DFT results

compound; space group; functional; remark; E_form [eV/atom]; experimental value
hafnium indium gallium carbide Hf4InGaC2; C2/m; GGA-PBEsol; -; -0.80; -
Ge1 Mg1 P4 Si1 Zn1; I-4; GGA-PBEsol; -; -0.29; -
alpha-NiMoO4; -; r²SCAN+rVV10; -; -1.86; formation enthalpy = -251.3 kcal/mol (298 K)
BaPd2Ga intermetallic; R-3m; optPBE-vdW; doubtful: it includes the strain energy of another functional's geometry; -0.69; -
calcium gold germanide Ca4Au2Ge; R-3m; GGA-PBEsol; -; -0.65; -
Ba2Ti13O22; Cmce; LDA; doubtful: it includes the strain energy of another functional's geometry; -3.35; -
I1 Nb3 Se12; P4/mnc; r²SCAN; -; -0.67; -
As2 In6 N1 Sb3; Cm; PET-MAD-S 1.6 (machine-learned potential); -; -0.13; -